DFT results

Q: What does HSE06 hybrid DFT give for a near-interface Si vacancy at SiO$_{2}$ on Si(001) (model 3) (d = 2.0 Å into Si from interface 2, 4 bonded Si neighbours) (remark: one site in one model; one charge is only metastable; the defect moves or rebonds away from this site; includes a wider rearrangement of the stack; not converged with the cell's size; this method missed its lab check)?
A: The (-1/-2) charge transition level above the Si VBM is 1.45 eV, the energy from the -1/-2 defect level up to the conduction band minimum of silicon is -0.32 eV, the Fermi level above the amorphous SiO$_{2}$ VBM at which charge states -1 and -2 have equal formation energy is 5.60 eV and the conduction band minimum of amorphous SiO$_{2}$ minus the (-1/-2) charge transition level is 1.88 eV.